According to PW6B95-D3(BJ)//ωB97X-D3(BJ), the gas-phase protolysis Ru(Me-amd)2(CO)2 + HN(CH3)2 → Ru(N(CH3)2)(Me-amd)(CO)2 + HMe-amd (HMe-amd: N,N'-dimethylacetamidine, Me-amd: N,N'-dimethylacetamidinate) (remark: the same calculation in ωB97M-V missed its lab check on activation energies; the saddle lies below the separated products) has an enthalpic barrier at 298 K from infinitely separated reactants along the singlet reaction path of -24.1 kJ mol⁻¹.